{"formula": "Hf3SSe3Te2", "sg": "P3m1, no. 156", "xc": "r2SCAN+D3(BJ)", "formation energy per atom [eV per atom]": -1.40}
{"formula": "Be3Hg2ZnS6", "sg": "P3m1, no. 156", "xc": "HSE", "formation energy per atom [eV per atom]": -0.71}
{"formula": "In4Al2N5P", "sg": "P3m1, no. 156", "xc": "GGA-PBEsol", "formation energy per atom [eV per atom]": -0.28}
{"formula": "NbNiPt2", "sg": "Pmmn, no. 59", "xc": "GGA-PBEsol", "formation energy per atom [eV per atom]": -0.64}